Simulation summary

Formula & Space group & Case & Method & Remark & Result \\
\hline
BeNiCoGe & F$\bar{4}$3m, cubic & - & r2SCAN meta-GGA & - & bulk modulus 193 GPa \\
C40 tantalum digermanide & - & - & DFT (PBEsol) & - & formation energy -0.32 eV/atom \\
AlOsThH$_{2}$ & P6$_{3}$/mmc, hexagonal & - & r2SCAN meta-GGA & - & calculated band gap 0.00 eV \\
TaSiTe & P4/nmm, tetragonal & (001) surface plane & r2SCAN meta-GGA & on (001), next to Ta and Te & barrier to splitting gaseous H2 in r2SCAN 2.03 eV; transition-state energy for splitting H2 in r2SCAN 2.03 eV; energy of H2's fragments side by side in r2SCAN 1.52 eV \\
KCa4Co8GaGe7 & I4mm & - & r²SCAN+rVV10 & - & density 5.50 g/cm³; energy above competing phases 73 meV/atom; cohesive energy 4.18 eV/atom; states at Fermi level 0.44 per eV per atom \\
GeAs$_{2}$O$_{7}$ & P2$_{1}$/c, monoclinic & (100) surface plane & r²SCAN+rVV10 & - & semilocal ionisation energy 8.71 eV; semilocal electron affinity 5.12 eV \\
In$_{2}$Tl$_{2}$PtPd$_{3}$Ba$_{2}$ & Pm, monoclinic & (10$\bar{1}$) surface plane & r2SCAN meta-GGA & - & surface energy 0.74 J/m2 \\
Rh$_{6}$Co$_{5}$Ge & P$\bar{3}$m1, trigonal & (10$\bar{1}$0) surface plane & r2SCAN meta-GGA & - & work function 4.72 eV \\
Sn$_{4}$MgSe$_{5}$ & R$\bar{3}$m, rhombohedral & - & r²SCAN+rVV10 & - & magnetic moment 0.00 μB/atom \\
MnSiTe$_{3}$ & P$\bar{3}$1m, trigonal & double counting: fixed, kelvin: 600 & r²SCAN+DMFT at 600 K with a fixed double counting, paramagnetic & - & paramagnet's gap by DMFT 0.0 eV; paramagnet's largest lasting local moment along one axis by DMFT 4.00 μB; largest instantaneous local moment along one axis by DMFT 4.11 μB \\
Ti$_{2}$HgOTe$_{2}$ & P4/mmm, tetragonal & - & r2SCAN meta-GGA & - & formation energy -1.37 eV/atom \\
Pd$_{5}$Fe$_{3}$ & Cmmm, orthorhombic & - & r2SCAN meta-GGA & - & formation energy -0.13 eV/atom \\